Simulation summary

With r²SCAN+rVV10, we obtain for the (011̄2) face of AlScZn₂SeS₄ (R3m) a surface energy per unit area of 0.69 J m-2.
Calculations on AlInSrO₄ (P2₁2₁2₁) with r²SCAN yield a cell volume per atom of 13.2 A^3/atom.
With r²SCAN, we obtain for the (111) surface of Cs2SnGeCl6 (Fm-3m) a surface energy per unit area of 0.11 J m-2.
Calculations on NaFeO₄Se (Pbca) with r²SCAN+U+rVV10 yield a total magnetic moment per atom of 0.00 μB per atom.
With HSE06, we obtain for Zn2AuInO4 (P63/mmc) a theoretical E_g^dir of 2.35 eV and a theoretical E_g (with SOC) of 1.14 eV.
Calculations on FeBiO₄ (I4₁md) with HSE06 yield a Young's modulus E from the HSE06 hybrid functional of 210 GPa, a HSE06 shear modulus G of 81 GPa and a bulk modulus B of 175 GPa.
With r²SCAN, we obtain for the (2 2 1) face of Mn₂C (Pbcn) a surface energy per unit area of 2.01 J m-2.
With r²SCAN, we obtain for Sn₅Ge₄ (C2/m) a density ρ of 5.53 g/cm^3, an energy relative to the most stable decomposition products of 31 meV atom⁻¹, a cohesive energy per atom of 3.50 eV atom⁻¹ and a Fermi-level density of states of 0.01 per eV per atom.